First-principles data

Formula & Symmetry & System & Functional & Remark & Result \\
\hline
TaVO5 & P4/n & (100) surface, 10.2 Å film & sX-LDA & doubtful: the cell's symmetry or starting geometry may have kept it from a lower structure & calculated band gap 2.55 eV \\
SrYO2I & I4mm & - & revTPSS & - & calculated band gap 2.85 eV \\
Ru5Rh & Cm & - & r²SCAN & - & volume 13.5 Å³/atom \\
NaAcPb2S4 & I4/mmm & - & PET-OMat-S (machine-learned potential) & - & volume 27.2 Å³/atom \\
In2GaP2As & Pm & neutral In vacancy defect (Vac_In) (site 1 of 4), supercell of 24 atoms & HSE06 & doubtful: the moment doesn't fit the electron count, so bands are partly filled on this k-mesh & calculated gap between filled and empty levels 0.000 eV; net spin moment of the cell 1.75 μB; largest spin moment on one atom 0.335 μB \\
NiCu5Al4 & Cm & - & GGA-PBEsol & without LO-TO splitting & top optical phonon 395 cm-1 \\
VZn2CdGa3 & C2/m & - & GAM & doubtful: the cell and its end members may not have kept one structure & energy of mixing from VZn3Ga3 and VCd3Ga3 in the R-3m structure 17.09 meV/atom \\
Hf2Ti2GeSi7 & C2 & As replacing Ge (As_Ge), sublattice concentration 1/4 & r²SCAN+D3(BJ) & - & substitution energy -0.47 eV \\
RuPtNi2Al2 & P4mm & (110) slab, film thickness 9.9 Å & optB86b-vdW & - & work function 5.06 eV \\
VWMo2Si8 & Cmm2 & (010) slab, film thickness 3.9 Å & PET-OMat-S (machine-learned potential) & - & surface energy 2.18 J/m2 \\
Cd2ZnSe3 & P3m1 & (11-20) slab, film thickness 4.2 Å & HSE06 & - & electron affinity 3.44 eV \\
BaRu2As2 & - & thin (101)-oriented layer, ~8 Å thick, indexed on the ordered crystal's axes, outermost As replaced by Sb & r²SCAN & - & density of states within about 0.2 eV of the Fermi level 0.859 states/eV per atom \\
CrNi6Sb & P4/mmm & neutral Ni vacancy (next to 4 Cr and 8 Ni), 32-atom cell, from the pure elements & PET-OMat-S (machine-learned potential) & - & defect formation energy 2.11 eV \\
NbCo2Te3 & P21/m & nanosheet, 2-layer stack & HSE06 & - & calculated band gap 0.00 eV \\
Mg6AuGa & I4/mmm & - & PET-MAD-S 1.6 (machine-learned potential) & - & elastic constant C44 42.98 GPa; Poisson's ratio (Hill average) 0.351; longitudinal speed of sound in a polycrystal 3.821 km/s; transverse speed of sound in a polycrystal 1.830 km/s; elastic Debye temperature 225.4 K \\
LiFePb2O6 & R3 & neutral antisite Pb on the Fe sublattice (Pb_Fe), supercell of 40 atoms & r²SCAN & - & mean outward shift of the defect site's first shell of neighbours 0.253 Å; largest shift of a host atom 0.328 Å \\
In4AlAs2Sb3 & Imm2 & - & GGA-PBEsol & without LO-TO splitting & top optical phonon 312 cm-1 \\
BiAs3Se6 & P21/m & - & WC & - & calculated smallest direct gap 0.697 eV \\
Fe2Pd6CuAg & Cm & - & EAM (force field) & - & shear modulus (Hill average) 46.14 GPa; Young's modulus (Hill average) 127.0 GPa; highest zone-centre vibration of the computed cell 231.6 cm⁻¹; Poisson's ratio (Hill average) 0.376; longitudinal speed of sound in a polycrystal 4.632 km/s; transverse speed of sound in a polycrystal 2.064 km/s \\
Y2FeAl6 & Fm-3m & - & HSE06 & doubtful & energy of formation -0.45 eV/atom \\
MgYAuCu & - & (110) film, about 7 Å thick, with Pd for the outermost Au & GGA-PBEsol & doubtful & density of states within about 0.2 eV of the Fermi level 0.673 states/eV per atom \\
TaRu3B & Pm-3m & Nb substituting for Ta, 1 in 8 & r²SCAN & - & density of states within about 0.4 eV of the Fermi level 0.286 states/eV per atom \\
InAlAsSb & Pmmn & (100) slab, film thickness 12.5 Å & r²SCAN & doubtful & density of states within about 0.2 eV of the Fermi level 0.296 states/eV per atom \\
Fe2Pt2Pd5 & C2/m & (010) slab, film thickness 3.8 Å & GGA-PBEsol & - & net moment 0.99 μB/atom \\